Relaxed structures from a DFT study of Cr at the coincidence interface of Ru(0001) with Ti-terminated TiN(111)

They can include metastable forms and reference structures, such as a clean host or a free molecule. Learned potentials proposed many of the starting structures, and made any amorphous part.

A periodic cell (CrN39Ru95Ti52, net moment 1.2 μB), relaxed in r2SCAN with the first 42 atoms held:
187
Lattice="10.8172 0 0 -5.4086 9.368 0 5.4086 -3.1227 22.3658" pbc="T T T"
N 11.245 -1.65 18.346
N 12.058 1.209 18.323
N 4.123 1.935 18.346
N 9.988 3.342 18.346
N 8.332 -2.351 18.398
N 14.12 -0.964 18.357
N 6.186 -0.238 18.398
N 9.146 0.509 18.357
N 7.038 2.648 18.37
N 2.091 4.081 18.357
N 4.997 4.837 18.37
N 7.913 5.509 18.37
N 0.021 6.216 18.398
Ti 4.906 -1.505 19.528
Ti 7.875 -0.608 19.528
Ti 10.822 0.037 19.503
Ti 2.873 0.724 19.503
Ti 5.772 1.468 19.542
Ti 11.661 2.865 19.503
Ti 6.649 4.332 19.535
Ti 9.567 5.004 19.542
Ti 1.758 5.74 19.528
Ti 4.608 6.523 19.542
Ti 12.869 -2.195 19.551
Ti 8.705 2.208 19.551
Ti 3.782 3.613 19.551
Ru 5.323 3.512 21.736
Ru 8.022 3.593 21.736
Ru 6.603 5.89 21.736
Ru 10.685 -1.152 21.754
Ru 13.416 -1.059 21.762
Ru 3.972 1.2 21.754
Ru 6.758 1.179 21.762
Ru 9.415 1.167 21.762
Ru 12.058 1.209 21.77
Ru 2.526 3.518 21.762
Ru 10.7 3.578 21.754
Ru 3.865 5.813 21.762
Ru 9.325 6.002 21.762
Ru 8.022 -1.197 21.864
Ru 5.342 -1.083 21.864
Ru 1.175 5.907 21.864
Ru 5.278 0.407 1.532
Ru 7.975 0.437 1.531
Ru 3.951 2.763 1.549
Ru 6.638 2.767 1.522
Ru -0.083 5.108 1.533
Ru 2.612 5.132 1.533
Ru 5.297 5.125 1.522
Ru 8.01 5.106 1.523
Ru -1.459 7.429 1.536
Ru 1.239 7.455 1.505
Ru 3.936 7.482 1.537
Ru 2.587 0.4 1.587
Ru 10.684 0.445 1.588
Ru 1.266 2.782 1.588
Ru 9.357 2.783 1.55
Ru 6.636 7.454 1.553
Ru 6.643 -0.358 3.647
Ru 5.303 1.98 3.646
Ru 7.994 1.994 3.645
Ru -1.459 4.343 3.647
Ru 3.95 4.336 3.645
Ru 6.648 4.331 3.645
Ru -2.816 6.669 3.645
Ru -0.105 6.673 3.649
Ru 2.589 6.682 3.648
Ru 5.283 6.676 3.647
Ru 1.23 -0.361 3.684
Ru 3.952 -0.374 3.65
Ru 9.331 -0.35 3.653
Ru -0.115 2.004 3.67
Ru 2.603 1.986 3.67
Ru 1.253 4.35 3.656
Ru 2.587 0.416 5.797
Ru 5.299 0.427 5.821
Ru 7.994 0.439 5.822
Ru 10.698 0.43 5.801
Ru 1.246 2.778 5.795
Ru 3.963 2.769 5.812
Ru 6.652 2.778 5.819
Ru 9.342 2.792 5.812
Ru -0.116 5.121 5.822
Ru 2.602 5.115 5.82
Ru 5.298 5.108 5.821
Ru 7.991 5.118 5.821
Ru -1.476 7.449 5.824
Ru 1.238 7.457 5.823
Ru 3.938 7.453 5.825
Ru 6.633 7.451 5.818
Ru 3.931 -0.363 7.92
Cr 12.024 -0.364 7.871
Ru 6.653 -0.347 7.942
Ru 9.35 -0.35 7.92
Ru 2.601 1.972 7.879
Ru 5.32 1.985 7.934
Ru 8.016 2.012 7.933
Ru 10.71 2.019 7.885
Ru 1.248 4.333 7.914
Ru 3.95 4.306 7.93
Ru 9.343 4.361 7.932
Ru -0.127 6.684 7.943
Ru 2.587 6.665 7.944
Ru 5.273 6.66 7.94
Ru 7.969 6.692 7.936
Ru 6.646 4.332 7.961
Ru 2.489 0.358 9.948
Ru 10.691 0.493 9.955
Ru 1.301 2.757 9.972
Ru 5.29 0.361 10.065
Ru 8.005 0.446 10.077
Ru 3.965 2.666 10.062
Ru 6.692 2.777 10.097
Ru 9.426 2.857 10.068
Ru -0.051 5.148 10.071
Ru 2.592 5.087 10.076
Ru 5.269 5.062 10.092
Ru 7.971 5.152 10.091
Ru -1.498 7.469 10.083
Ru 1.234 7.458 10.064
Ru 3.877 7.499 10.072
Ru 6.535 7.504 10.066
Ti 5.018 -1.43 12.329
Ti 7.888 -0.745 12.331
Ti 10.837 -0.1 12.298
Ti 2.994 0.799 12.279
Ti 5.843 1.487 12.279
Ti 8.693 2.14 12.289
Ti 0.73 2.922 12.307
Ti 3.735 3.657 12.289
Ti 6.652 4.329 12.298
Ti 9.52 5.05 12.283
Ti 1.639 5.797 12.329
Ti 4.594 6.454 12.281
Ti 7.524 7.191 12.285
N 12.524 -0.469 13.429
N 10.378 1.644 13.43
N 2.465 2.441 13.431
N 9.563 -1.215 13.475
N 4.587 0.257 13.473
N 7.464 0.944 13.488
N 5.387 3.152 13.462
N 8.303 3.824 13.463
N 0.391 4.582 13.478
N 3.311 5.319 13.487
N 6.26 6.013 13.461
N -1.643 6.728 13.486
N 1.243 7.453 13.511
Ti 12.062 1.207 14.629
Ti 11.237 -1.676 14.668
Ti 3.326 -0.952 14.661
Ti 6.224 -0.236 14.681
Ti 9.146 0.483 14.663
Ti 4.149 1.939 14.667
Ti 7.05 2.639 14.676
Ti 9.971 3.36 14.671
Ti 2.071 4.094 14.664
Ti 4.985 4.829 14.677
Ti 7.913 5.523 14.674
Ti 0.001 6.244 14.681
Ti 2.909 6.984 14.682
N 12.902 -2.158 15.909
N 4.986 -1.437 15.934
N 7.894 -0.712 15.934
N 10.816 0.006 15.896
N 2.905 0.731 15.895
N 5.806 1.452 15.922
N 8.721 2.161 15.909
N 11.64 2.886 15.896
N 3.735 3.621 15.909
N 6.65 4.331 15.916
N 9.564 5.04 15.922
N 1.661 5.774 15.935
N 4.58 6.5 15.922
Ti 12.485 -0.47 17.15
Ti 6.65 -1.914 17.199
Ti 9.564 -1.189 17.167
Ti 4.563 0.247 17.166
Ti 7.471 0.97 17.162
Ti 10.392 1.678 17.15
Ti 2.481 2.418 17.151
Ti 5.386 3.138 17.157
Ti 8.315 3.832 17.156
Ti 0.412 4.567 17.168
Ti 3.329 5.301 17.162
Ti 6.25 6.022 17.156
Ti 9.151 6.722 17.162

A periodic cell (CrN39Ru95Ti52, net moment 0.8 μB), relaxed in r2SCAN with the first 42 atoms held:
187
Lattice="10.8172 0 0 -5.4086 9.368 0 5.4086 -3.1227 22.3658" pbc="T T T"
N 11.245 -1.65 18.346
N 12.058 1.209 18.323
N 4.123 1.935 18.346
N 9.988 3.342 18.346
N 8.332 -2.351 18.398
N 14.12 -0.964 18.357
N 6.186 -0.238 18.398
N 9.146 0.509 18.357
N 7.038 2.648 18.37
N 2.091 4.081 18.357
N 4.997 4.837 18.37
N 7.913 5.509 18.37
N 0.021 6.216 18.398
Ti 4.906 -1.505 19.528
Ti 7.875 -0.608 19.528
Ti 10.822 0.037 19.503
Ti 2.873 0.724 19.503
Ti 5.772 1.468 19.542
Ti 11.661 2.865 19.503
Ti 6.649 4.332 19.535
Ti 9.567 5.004 19.542
Ti 1.758 5.74 19.528
Ti 4.608 6.523 19.542
Ti 12.869 -2.195 19.551
Ti 8.705 2.208 19.551
Ti 3.782 3.613 19.551
Ru 5.323 3.512 21.736
Ru 8.022 3.593 21.736
Ru 6.603 5.89 21.736
Ru 10.685 -1.152 21.754
Ru 13.416 -1.059 21.762
Ru 3.972 1.2 21.754
Ru 6.758 1.179 21.762
Ru 9.415 1.167 21.762
Ru 12.058 1.209 21.77
Ru 2.526 3.518 21.762
Ru 10.7 3.578 21.754
Ru 3.865 5.813 21.762
Ru 9.325 6.002 21.762
Ru 8.022 -1.197 21.864
Ru 5.342 -1.083 21.864
Ru 1.175 5.907 21.864
Ru 5.276 0.405 1.532
Ru 7.976 0.435 1.535
Ru 6.637 2.765 1.521
Ru -0.084 5.106 1.533
Ru 2.611 5.13 1.531
Ru 5.297 5.123 1.522
Ru 8.009 5.104 1.524
Ru -1.459 7.426 1.532
Ru 1.24 7.454 1.509
Ru 3.934 7.483 1.535
Ru 2.589 0.399 1.585
Ru 10.68 0.444 1.588
Ru 1.265 2.781 1.585
Ru 3.951 2.761 1.55
Ru 9.357 2.78 1.553
Ru 6.636 7.452 1.554
Ru 6.642 -0.363 3.646
Ru 5.3 1.976 3.647
Ru 7.994 1.991 3.644
Ru -1.461 4.34 3.647
Ru 3.949 4.331 3.645
Ru 6.646 4.328 3.644
Ru -2.818 6.663 3.646
Ru -0.106 6.67 3.648
Ru 2.586 6.679 3.643
Ru 5.284 6.671 3.645
Ru 1.228 -0.365 3.67
Ru 3.951 -0.376 3.655
Ru 9.33 -0.353 3.666
Ru -0.119 2 3.671
Ru 2.603 1.983 3.671
Ru 1.252 4.346 3.655
Ru 2.592 0.413 5.795
Ru 5.3 0.421 5.824
Ru 8 0.431 5.826
Ru 10.681 0.426 5.8
Ru 1.246 2.775 5.793
Ru 3.962 2.763 5.812
Ru 6.649 2.772 5.82
Ru 9.34 2.786 5.812
Ru -0.115 5.116 5.821
Ru 2.601 5.11 5.821
Ru 5.295 5.101 5.821
Ru 7.989 5.11 5.818
Ru -1.474 7.441 5.82
Ru 6.629 7.436 5.813
Ru 1.239 7.453 5.826
Ru 3.933 7.456 5.823
Ru 3.934 -0.369 7.914
Cr 9.34 -0.362 7.908
Ru 12.017 -0.374 7.881
Ru 2.608 1.967 7.883
Ru 5.316 1.976 7.935
Ru 8.02 2.002 7.935
Ru 10.699 2.01 7.882
Ru 1.245 4.326 7.913
Ru 3.948 4.296 7.932
Ru 9.342 4.354 7.933
Ru -0.124 6.677 7.944
Ru 2.586 6.662 7.946
Ru 5.272 6.658 7.933
Ru 7.965 6.675 7.933
Ru 6.666 -0.357 7.95
Ru 6.646 4.325 7.959
Ru 10.635 0.464 9.934
Ru 2.535 0.369 9.97
Ru 1.293 2.748 9.967
Ru 5.276 0.347 10.069
Ru 8.027 0.444 10.075
Ru 3.966 2.653 10.072
Ru 6.684 2.771 10.092
Ru 9.431 2.842 10.071
Ru -0.047 5.139 10.072
Ru 2.589 5.07 10.073
Ru 5.271 5.061 10.09
Ru 7.968 5.146 10.096
Ru 1.238 7.448 10.07
Ru -1.495 7.456 10.076
Ru 3.886 7.509 10.054
Ru 6.532 7.479 10.07
Ti 5.016 -1.428 12.331
Ti 7.884 -0.742 12.33
Ti 10.837 -0.092 12.293
Ti 2.988 0.802 12.302
Ti 5.841 1.491 12.278
Ti 8.695 2.146 12.294
Ti 0.73 2.934 12.306
Ti 3.736 3.661 12.291
Ti 6.649 4.336 12.296
Ti 9.517 5.053 12.282
Ti 1.639 5.798 12.331
Ti 4.591 6.46 12.268
Ti 7.528 7.202 12.29
N 12.522 -0.463 13.432
N 10.38 1.649 13.429
N 2.463 2.449 13.435
N 9.566 -1.21 13.469
N 4.589 0.261 13.477
N 7.463 0.947 13.486
N 5.388 3.155 13.462
N 8.301 3.829 13.464
N 0.391 4.587 13.48
N 3.312 5.324 13.485
N 6.259 6.017 13.459
N -1.642 6.73 13.488
N 1.241 7.456 13.511
Ti 12.059 1.211 14.632
Ti 11.236 -1.672 14.665
Ti 3.326 -0.951 14.665
Ti 6.224 -0.233 14.683
Ti 9.146 0.486 14.662
Ti 4.15 1.942 14.67
Ti 7.049 2.642 14.676
Ti 9.972 3.363 14.67
Ti 2.072 4.097 14.666
Ti 4.985 4.834 14.674
Ti 7.914 5.525 14.675
Ti 0.002 6.247 14.682
Ti 2.911 6.988 14.68
N 12.901 -2.156 15.909
N 4.986 -1.436 15.935
N 7.895 -0.71 15.934
N 10.815 0.007 15.895
N 2.905 0.733 15.897
N 5.807 1.454 15.922
N 8.721 2.163 15.909
N 11.64 2.889 15.897
N 3.736 3.624 15.91
N 6.649 4.333 15.916
N 9.564 5.042 15.923
N 1.661 5.777 15.935
N 4.579 6.502 15.921
Ti 6.65 -1.914 17.199
Ti 9.564 -1.188 17.166
Ti 12.485 -0.47 17.151
Ti 4.564 0.248 17.168
Ti 7.471 0.971 17.161
Ti 10.391 1.679 17.15
Ti 2.481 2.419 17.152
Ti 5.385 3.14 17.157
Ti 8.315 3.833 17.156
Ti 0.412 4.568 17.169
Ti 3.329 5.302 17.162
Ti 6.25 6.024 17.156
Ti 9.151 6.723 17.163

A periodic cell (CrN39Ru95Ti52, net moment 1.1 μB), relaxed in r2SCAN with the first 42 atoms held:
187
Lattice="10.8172 0 0 -5.4086 9.368 0 5.4086 -3.1227 22.3658" pbc="T T T"
N 11.245 -1.65 18.346
N 12.058 1.209 18.323
N 4.123 1.935 18.346
N 9.988 3.342 18.346
N 8.332 -2.351 18.398
N 14.12 -0.964 18.357
N 6.186 -0.238 18.398
N 9.146 0.509 18.357
N 7.038 2.648 18.37
N 2.091 4.081 18.357
N 4.997 4.837 18.37
N 7.913 5.509 18.37
N 0.021 6.216 18.398
Ti 4.906 -1.505 19.528
Ti 7.875 -0.608 19.528
Ti 10.822 0.037 19.503
Ti 2.873 0.724 19.503
Ti 5.772 1.468 19.542
Ti 11.661 2.865 19.503
Ti 6.649 4.332 19.535
Ti 9.567 5.004 19.542
Ti 1.758 5.74 19.528
Ti 4.608 6.523 19.542
Ti 12.869 -2.195 19.551
Ti 8.705 2.208 19.551
Ti 3.782 3.613 19.551
Ru 5.323 3.512 21.736
Ru 8.022 3.593 21.736
Ru 6.603 5.89 21.736
Ru 10.685 -1.152 21.754
Ru 13.416 -1.059 21.762
Ru 3.972 1.2 21.754
Ru 6.758 1.179 21.762
Ru 9.415 1.167 21.762
Ru 12.058 1.209 21.77
Ru 2.526 3.518 21.762
Ru 10.7 3.578 21.754
Ru 3.865 5.813 21.762
Ru 9.325 6.002 21.762
Ru 8.022 -1.197 21.864
Ru 5.342 -1.083 21.864
Ru 1.175 5.907 21.864
Ru 5.278 0.407 1.534
Ru 7.974 0.437 1.531
Ru 3.951 2.762 1.549
Ru 6.638 2.765 1.521
Ru -0.084 5.107 1.533
Ru 2.612 5.132 1.536
Ru 5.297 5.126 1.524
Ru 8.009 5.105 1.526
Ru -1.458 7.427 1.531
Ru 1.239 7.455 1.504
Ru 3.936 7.481 1.535
Ru 2.589 0.401 1.584
Ru 10.683 0.445 1.59
Ru 1.265 2.782 1.586
Ru 9.357 2.782 1.552
Ru 6.635 7.453 1.553
Ru 6.641 -0.359 3.648
Ru 5.301 1.979 3.647
Ru 7.992 1.993 3.644
Ru -1.46 4.342 3.648
Ru 3.949 4.335 3.643
Ru 6.649 4.331 3.64
Ru -2.818 6.665 3.641
Ru -0.105 6.672 3.647
Ru 2.589 6.68 3.643
Ru 1.228 -0.361 3.67
Ru 3.952 -0.373 3.654
Ru 9.331 -0.349 3.651
Ru -0.117 2.002 3.674
Ru 2.604 1.986 3.673
Ru 1.253 4.349 3.656
Ru 5.283 6.673 3.66
Ru 2.592 0.415 5.794
Ru 5.299 0.425 5.822
Ru 7.992 0.439 5.821
Ru 10.689 0.43 5.797
Ru 1.247 2.78 5.794
Ru 3.962 2.77 5.816
Ru 6.65 2.778 5.821
Ru 9.34 2.792 5.811
Ru -0.115 5.12 5.821
Ru 2.604 5.115 5.822
Ru 5.295 5.114 5.824
Ru 7.986 5.117 5.822
Ru -1.474 7.444 5.82
Ru 3.943 7.448 5.823
Ru 6.628 7.437 5.81
Ru 1.24 7.454 5.824
Ru 3.934 -0.363 7.915
Ru 12.021 -0.369 7.883
Ru 6.653 -0.348 7.943
Ru 9.348 -0.347 7.919
Ru 2.607 1.97 7.88
Ru 5.316 1.98 7.935
Ru 8.015 2.012 7.931
Ru 10.703 2.017 7.881
Ru 1.248 4.335 7.915
Ru 3.948 4.311 7.935
Ru 9.341 4.359 7.933
Cr 5.266 6.648 7.948
Ru -0.126 6.68 7.941
Ru 2.598 6.658 7.947
Ru 7.955 6.675 7.935
Ru 6.644 4.338 7.961
Ru 2.534 0.375 9.967
Ru 10.676 0.496 9.973
Ru 1.298 2.758 9.965
Ru 5.282 0.353 10.072
Ru 8.011 0.451 10.069
Ru 3.963 2.654 10.068
Ru 6.686 2.771 10.092
Ru 9.429 2.852 10.07
Ru -0.05 5.145 10.069
Ru 2.594 5.087 10.078
Ru 5.274 5.068 10.099
Ru 7.965 5.149 10.095
Ru -1.496 7.46 10.073
Ru 1.227 7.454 10.057
Ru 3.872 7.506 10.084
Ru 6.505 7.461 10.06
Ti 5.018 -1.43 12.326
Ti 7.89 -0.746 12.325
Ti 10.834 -0.095 12.308
Ti 2.989 0.8 12.303
Ti 5.841 1.49 12.281
Ti 8.693 2.142 12.289
Ti 0.726 2.923 12.305
Ti 3.734 3.66 12.29
Ti 6.65 4.333 12.298
Ti 9.518 5.051 12.282
Ti 1.639 5.797 12.329
Ti 4.6 6.454 12.277
Ti 7.526 7.203 12.277
N 12.523 -0.467 13.432
N 10.376 1.646 13.435
N 2.463 2.446 13.434
N 9.563 -1.215 13.476
N 4.59 0.258 13.476
N 7.465 0.944 13.486
N 5.387 3.153 13.462
N 8.302 3.826 13.463
N 0.39 4.582 13.476
N 3.313 5.321 13.487
N 6.264 6.016 13.462
N -1.645 6.729 13.484
N 1.243 7.454 13.508
Ti 12.06 1.208 14.633
Ti 11.239 -1.675 14.669
Ti 3.326 -0.953 14.662
Ti 6.224 -0.237 14.679
Ti 9.144 0.484 14.666
Ti 4.15 1.941 14.67
Ti 7.05 2.64 14.675
Ti 9.971 3.361 14.67
Ti 2.069 4.094 14.664
Ti 4.985 4.83 14.676
Ti 7.916 5.525 14.672
Ti 0.002 6.245 14.68
Ti 2.909 6.984 14.681
N 12.902 -2.158 15.909
N 4.986 -1.437 15.934
N 7.894 -0.712 15.934
N 10.815 0.006 15.897
N 2.905 0.732 15.897
N 5.807 1.453 15.922
N 8.721 2.162 15.91
N 11.639 2.888 15.897
N 3.736 3.622 15.91
N 6.65 4.332 15.915
N 9.564 5.041 15.921
N 1.66 5.775 15.935
N 4.58 6.501 15.922
Ti 6.65 -1.914 17.198
Ti 9.564 -1.189 17.167
Ti 12.485 -0.47 17.151
Ti 4.564 0.247 17.167
Ti 7.471 0.97 17.161
Ti 10.392 1.678 17.151
Ti 2.482 2.419 17.152
Ti 5.386 3.139 17.158
Ti 8.315 3.832 17.156
Ti 0.412 4.568 17.168
Ti 3.329 5.301 17.161
Ti 6.25 6.022 17.156
Ti 9.151 6.722 17.162

A periodic cell (CrN39Ru95Ti52, net moment 0.6 μB), relaxed in r2SCAN with the first 42 atoms held:
187
Lattice="10.8172 0 0 -5.4086 9.368 0 5.4086 -3.1227 22.3658" pbc="T T T"
N 11.245 -1.65 18.346
N 12.058 1.209 18.323
N 4.123 1.935 18.346
N 9.988 3.342 18.346
N 8.332 -2.351 18.398
N 14.12 -0.964 18.357
N 6.186 -0.238 18.398
N 9.146 0.509 18.357
N 7.038 2.648 18.37
N 2.091 4.081 18.357
N 4.997 4.837 18.37
N 7.913 5.509 18.37
N 0.021 6.216 18.398
Ti 4.906 -1.505 19.528
Ti 7.875 -0.608 19.528
Ti 10.822 0.037 19.503
Ti 2.873 0.724 19.503
Ti 5.772 1.468 19.542
Ti 11.661 2.865 19.503
Ti 6.649 4.332 19.535
Ti 9.567 5.004 19.542
Ti 1.758 5.74 19.528
Ti 4.608 6.523 19.542
Ti 12.869 -2.195 19.551
Ti 8.705 2.208 19.551
Ti 3.782 3.613 19.551
Ru 5.323 3.512 21.736
Ru 8.022 3.593 21.736
Ru 6.603 5.89 21.736
Ru 10.685 -1.152 21.754
Ru 13.416 -1.059 21.762
Ru 3.972 1.2 21.754
Ru 6.758 1.179 21.762
Ru 9.415 1.167 21.762
Ru 12.058 1.209 21.77
Ru 2.526 3.518 21.762
Ru 10.7 3.578 21.754
Ru 3.865 5.813 21.762
Ru 9.325 6.002 21.762
Ru 8.022 -1.197 21.864
Ru 5.342 -1.083 21.864
Ru 1.175 5.907 21.864
Ru 5.276 0.407 1.532
Ru 7.974 0.437 1.531
Ru 6.637 2.769 1.524
Ru -0.084 5.108 1.532
Ru 2.611 5.132 1.531
Ru 5.298 5.124 1.524
Ru 8.007 5.105 1.525
Ru -1.459 7.428 1.531
Ru 1.238 7.456 1.505
Ru 3.933 7.483 1.533
Ru 2.588 0.401 1.586
Ru 10.682 0.446 1.586
Ru 1.265 2.783 1.586
Ru 3.951 2.763 1.552
Ru 9.356 2.783 1.553
Ru 6.636 7.454 1.553
Ru 6.641 -0.358 3.647
Ru 5.3 1.981 3.644
Ru 7.993 1.995 3.641
Ru -1.462 4.342 3.644
Ru 3.949 4.335 3.642
Ru -2.82 6.668 3.642
Ru -0.107 6.673 3.647
Ru 2.587 6.682 3.647
Ru 5.284 6.674 3.644
Ru 1.228 -0.36 3.674
Ru 3.95 -0.372 3.655
Ru 9.329 -0.348 3.654
Ru -0.118 2.003 3.673
Ru 2.603 1.987 3.673
Ru 6.646 4.332 3.657
Ru 1.251 4.35 3.655
Ru 2.59 0.418 5.794
Ru 5.297 0.429 5.824
Ru 7.988 0.442 5.822
Ru 10.687 0.435 5.794
Ru 1.245 2.782 5.792
Ru 3.964 2.772 5.815
Ru 6.649 2.787 5.823
Ru 9.337 2.795 5.815
Ru -0.118 5.121 5.822
Ru 2.601 5.116 5.82
Ru 5.301 5.103 5.823
Ru 7.981 5.112 5.823
Ru -1.475 7.445 5.821
Ru 6.631 7.437 5.815
Ru 1.236 7.457 5.822
Ru 3.935 7.453 5.823
Ru 3.931 -0.362 7.914
Ru 12.025 -0.362 7.881
Ru 6.652 -0.346 7.943
Ru 9.34 -0.34 7.915
Ru 2.609 1.976 7.88
Ru 5.317 1.997 7.934
Ru 8.012 2.022 7.934
Ru 10.702 2.021 7.88
Ru 1.247 4.336 7.911
Ru 3.956 4.305 7.933
Ru 9.331 4.356 7.934
Ru -0.126 6.683 7.942
Ru 2.585 6.666 7.942
Ru 5.281 6.65 7.935
Ru 7.96 6.676 7.935
Cr 6.644 4.334 7.985
Ru 2.538 0.384 9.966
Ru 10.675 0.497 9.968
Ru 1.297 2.763 9.963
Ru 5.278 0.354 10.068
Ru 8.011 0.449 10.074
Ru 3.966 2.664 10.07
Ru 6.681 2.781 10.092
Ru 9.427 2.857 10.072
Ru -0.046 5.146 10.067
Ru 2.59 5.088 10.073
Ru 5.276 5.076 10.09
Ru 7.969 5.147 10.091
Ru -1.497 7.467 10.074
Ru 1.234 7.458 10.062
Ru 3.874 7.504 10.069
Ru 6.532 7.485 10.072
Ti 5.018 -1.43 12.326
Ti 7.89 -0.744 12.327
Ti 10.835 -0.098 12.304
Ti 2.989 0.796 12.303
Ti 5.845 1.492 12.276
Ti 8.696 2.139 12.292
Ti 0.728 2.921 12.304
Ti 3.735 3.658 12.293
Ti 6.653 4.332 12.29
Ti 9.514 5.05 12.277
Ti 1.639 5.796 12.326
Ti 4.598 6.451 12.276
Ti 7.527 7.197 12.293
N 12.523 -0.468 13.434
N 10.379 1.644 13.434
N 2.463 2.445 13.434
N 9.564 -1.217 13.475
N 4.592 0.258 13.475
N 7.465 0.944 13.487
N 5.389 3.153 13.464
N 8.302 3.825 13.464
N 0.39 4.581 13.474
N 3.312 5.319 13.486
N 6.262 6.013 13.463
N -1.641 6.727 13.486
N 1.243 7.454 13.508
Ti 12.06 1.208 14.633
Ti 11.238 -1.675 14.67
Ti 3.329 -0.954 14.665
Ti 6.225 -0.235 14.679
Ti 9.145 0.483 14.664
Ti 4.15 1.938 14.669
Ti 7.051 2.639 14.674
Ti 9.973 3.361 14.669
Ti 2.071 4.095 14.664
Ti 4.985 4.83 14.675
Ti 7.915 5.523 14.674
Ti 0.001 6.244 14.678
Ti 2.91 6.983 14.68
N 12.902 -2.159 15.91
N 4.987 -1.438 15.935
N 7.895 -0.712 15.934
N 10.815 0.006 15.897
N 2.906 0.732 15.897
N 5.808 1.452 15.921
N 8.721 2.161 15.91
N 11.64 2.887 15.897
N 3.736 3.622 15.91
N 6.65 4.331 15.916
N 9.565 5.04 15.921
N 1.661 5.774 15.935
N 4.579 6.5 15.922
Ti 6.65 -1.914 17.198
Ti 9.564 -1.189 17.167
Ti 12.485 -0.47 17.151
Ti 4.564 0.247 17.167
Ti 7.471 0.969 17.162
Ti 10.391 1.678 17.151
Ti 2.481 2.418 17.152
Ti 5.386 3.139 17.157
Ti 8.315 3.832 17.156
Ti 0.412 4.568 17.168
Ti 3.329 5.301 17.162
Ti 6.25 6.022 17.156
Ti 9.151 6.722 17.163
